{"compound": "gaseous ZrOI", "system": "name: iodooxozirconium", "method": "B2GP-PLYP-D3(BJ)//ωB97X-D3(BJ)", "remark": "not checked against measurements; probably a little low, as the bonds to iodine come out too short", "E(neutral) − E(anion) with both at the neutral equilibrium geometry [eV]": 1.41, "vertical detachment energy (VDE) of the anion [eV]": 1.55}
{"compound": "gaseous Ni(C2H4)(CO)", "system": "name: carbonyl(ethylene)nickel", "method": "B2GP-PLYP-D3(BJ)//ωB97X-D3(BJ)", "remark": "not checked against measurements", "E(neutral) − E(anion) with both at the neutral equilibrium geometry [eV]": 0.16}
{"compound": "gaseous RuOI2", "system": "name: diiodooxoruthenium", "method": "PBE0-D3(BJ)//ωB97X-D3(BJ)", "remark": "not checked against measurements; a ground state's spin is unsure; probably a little low, as the bonds to iodine come out too short", "E(neutral) − E(anion) with both at the neutral equilibrium geometry [eV]": 2.81}
{"compound": "gaseous AlF2Cl", "system": "name: chlorodifluoroaluminium", "method": "r2SCAN-D4//ωB97X-D3(BJ)", "remark": "not checked against measurements", "E(neutral) − E(anion) with both at the neutral equilibrium geometry [eV]": 0.23, "electron affinity E(optimized neutral) − E(optimized anion) [eV]": 1.22, "vertical detachment energy (VDE) of the anion [eV]": 2.42}
{"compound": "gaseous NiF(acac)", "system": "name: (acetylacetonato)fluoronickel", "method": "ωB97M-V//ωB97X-D3(BJ)", "remark": "not checked against measurements; the double hybrid and the other functionals disagree", "E(neutral) − E(anion) with both at the neutral equilibrium geometry [eV]": 1.00}
{"compound": "gaseous Cu(hfac)", "system": "name: (hexafluoroacetylacetonato)copper", "method": "B2GP-PLYP-D3(BJ)//ωB97X-D3(BJ)", "remark": "not checked against measurements", "E(neutral) − E(anion) with both at the neutral equilibrium geometry [eV]": 0.85, "electron affinity E(optimized neutral) − E(optimized anion) [eV]": 1.46, "vertical detachment energy (VDE) of the anion [eV]": 1.79}
{"compound": "gaseous SnMe2I", "system": "name: iododimethyltin", "method": "B2GP-PLYP-D3(BJ)//ωB97X-D3(BJ)", "remark": "not checked against measurements; probably a little low, as the bonds to iodine come out too short", "E(neutral) − E(anion) with both at the neutral equilibrium geometry [eV]": 1.67, "vertical detachment energy (VDE) of the anion [eV]": 2.81}
{"compound": "gaseous CuF", "system": "name: copper monofluoride", "method": "r2SCAN-D4//ωB97X-D3(BJ)", "remark": "not checked against measurements", "E(neutral) − E(anion) with both at the neutral equilibrium geometry [eV]": 1.52, "electron affinity E(optimized neutral) − E(optimized anion) [eV]": 1.52, "vertical detachment energy (VDE) of the anion [eV]": 1.67}
{"compound": "gaseous IrO2I", "system": "name: iododioxoiridium", "method": "B2GP-PLYP-D3(BJ)//ωB97X-D3(BJ)", "remark": "not checked against measurements; probably a little low, as the bonds to iodine come out too short", "E(neutral) − E(anion) with both at the neutral equilibrium geometry [eV]": 1.73, "vertical detachment energy (VDE) of the anion [eV]": 3.23}
{"compound": "gaseous LaF3", "system": "name: lanthanum trifluoride", "method": "CCSD(T)//ωB97X-D3(BJ)", "remark": "not checked against measurements", "E(neutral) − E(anion) with both at the neutral equilibrium geometry [eV]": 0.76, "electron affinity E(optimized neutral) − E(optimized anion) [eV]": 0.86, "vertical detachment energy (VDE) of the anion [eV]": 1.06}
{"compound": "gaseous LaCl2I", "system": "name: dichloroiodolanthanum", "method": "r2SCAN-D4//ωB97X-D3(BJ)", "remark": "not checked against measurements; probably a little low, as the bonds to iodine come out too short", "E(neutral) − E(anion) with both at the neutral equilibrium geometry [eV]": 1.53, "vertical detachment energy (VDE) of the anion [eV]": 1.74}
{"compound": "gaseous Ni(CO)2(py)", "system": "name: dicarbonyl(pyridine)nickel", "method": "B2GP-PLYP-D3(BJ)//ωB97X-D3(BJ)", "remark": "not checked against measurements", "E(neutral) − E(anion) with both at the neutral equilibrium geometry [eV]": 0.25, "electron affinity E(optimized neutral) − E(optimized anion) [eV]": 0.58, "vertical detachment energy (VDE) of the anion [eV]": 0.64}